Simulation summary

* Ba<sub>4</sub>PoI<sub>4</sub>(001) surface (C2/m, #12), film thickness 10.4 Å: HSE06 density of states within about 0.2 eV of the Fermi level 0.404 states/eV per atom
* LiCdPSe<sub>4</sub> (I-4, #82), neutral missing P atom, 35 atoms/cell: HSE06 computed gap between filled and empty levels 1.108 eV, net spin moment of the cell 1 μB, largest spin moment on one atom 0.257 μB
* Ni<sub>9</sub>Hf<sub>4</sub>Ti<sub>5</sub> (P31m, #157): MACE-MPA-0 (machine-learned potential) elastic constant C44 34.20 GPa, highest zone-centre vibration of the computed cell 223.8 cm⁻¹, energy of mixing from NiTi and NiHf in the P31m structure 5.050 meV/atom, Poisson's ratio (Hill average) 0.396, longitudinal speed of sound in a polycrystal 4.321 km/s, transverse speed of sound in a polycrystal 1.790 km/s
* CaIrO3 (Cmcm), Al substituting for Ir, 1 in 6: HSE06 density of states within about 0.4 eV of the Fermi level 0.202 states/eV per atom
* Fe<sub>3</sub>Pt<sub>2</sub>Ni (C2/m, #12): HSE06 density of states within about 0.2 eV of the Fermi level 0.297 states/eV per atom, spin polarisation near the Fermi level -23.54 %, largest spin moment on one atom 3.489 μB
* HfPdAu<sub>2</sub>(001) surface (Pmmn, #59), film thickness 15.0 Å: HSE06 work function 4.49 eV
* V<sub>3</sub>Cr<sub>3</sub>Ge<sub>2</sub>(10-10) surface (R32, #155), film thickness 9.4 Å: HSE06 computed band gap 0.00 eV
* SrCa2Mg3O6 (C2/m): RS-DDH computed band gap 6.35 eV
* LaCuAlSi<sub>2</sub>(100) surface (I-4m2, #119), film thickness 4.1 Å: WC work function 3.55 eV
* Au<sub>2</sub>In<sub>2</sub>Bi(100) surface (Cmc2<sub>1</sub>, #36), film thickness 6.4 Å: r²SCAN+SOC (remark: doubtful) density of states within about 0.2 eV of the Fermi level 0.303 states/eV per atom
* UCuPO(100) surface (P4/nmm, #129), film thickness 3.7 Å: MACE-MPA-0 (machine-learned potential) surface energy 1.03 J/m2
* ordered PbSe<sub>0.4</sub>Te<sub>0.6</sub> (R-3m, #166): HSE06 computed band gap 0.95 eV
* Ba<sub>2</sub>Pb<sub>2</sub>TaNb<sub>3</sub>O<sub>12</sub> (I4mm, #107): BEEF-vdW computed band gap 0.00 eV
* Mg<sub>5</sub>InY<sub>8</sub>Ga<sub>2</sub> (P4/mmm, #123), intermediate pair: PBEsol density of states within about 0.4 eV of the Fermi level 0.823 states/eV per atom, interaction energy of the pair (negative for attraction) -0.015 eV
* ScAlN2 (P2/m): r²SCAN lattice constant a 5.267 Å, lattice constant b 3.035 Å, lattice constant c 10.07 Å
* indium zinc sulfide, neutral missing Zn atom in a sheet, 28 atoms/cell: BLYP (remark: doubtful: the moment doesn't fit the electron count, so bands are partly filled on this k-mesh) net spin moment of the cell 1.787 μB, largest spin moment on one atom 0.334 μB